## bare Ge(100), with buckled dimers (p(2×2)), surface Ge atom (bonded to 3 Ge, and to N of the adsorbate; 0.7 Å below the adsorbate-free surface's top heavy atom; one of 2 alike) beside the adsorbed product of the step N2H4 → NHNH2* + H* (N2H4 dissociates at a bond to H), coverage 0.78 per nm²
PBEsol ΔSCF on r2SCAN+rVV10 geometries results
remark: a 3p hole stands in for the 3d one; the product may have lower forms
Ge 3d5/2 core ionization energy (relative to the vacuum level of the surface with no adsorbate, calibrated using one experimental peak): 34.19 eV
Ge 3d5/2 CLS relative to the substrate component: 0.36 eV

## clean p(2×2)-reconstructed Si₀.₅Ge₀.₅(100) surface with asymmetric dimers, surface Ge atom (bonded to 2 Si and Ge, and to S of the adsorbate; 0.5 Å below the adsorbate-free surface's top heavy atom) beside reacted SF6 (split into F3S (on Ge), F (on Ge) and 2 × F (on Si)), adsorbed at an areal density of 0.82/nm²
r2SCAN ΔSCF on r2SCAN+rVV10 geometries results
remark: its lab check passed, but had no case like this; one random arrangement of the alloy; a 3p hole stands in for the 3d one; other products may be lower
Ge 3d5/2 core ionization energy (relative to the vacuum level of the surface with no adsorbate, calibrated using one experimental peak): 34.43 eV
Ge 3d5/2 CLS relative to the substrate component: 0.51 eV
initial-state Ge 3d5/2 chemical shift referenced to the substrate signal: 0.36 eV
relaxation contribution to the Ge 3d5/2 chemical shift with respect to the substrate peak: 0.15 eV